Formula	Space group	Theory	Result
AgZn$_{3}$(21$\bar{3}$0)	No. 194	r2SCAN meta-GGA	surface energy σ 0.90 J/m²
Hf$_{5}$Ge$_{3}$C(21$\bar{3}$0)	No. 193	r2SCAN meta-GGA	WF 4.45 eV
Ni$_{4}$Ta$_{2}$O$_{9}$	No. 60	r2SCAN+U	ΔH$_{f}$ -2.16 eV/atom
Ba$_{3}$SiO	No. 176	r2SCAN meta-GGA	calculated density 4.90 g/cm³; decomposition energy ΔE$_{d}$ (compound minus competing phases) 36 meV/atom; cohesive energy 4.09 eV/atom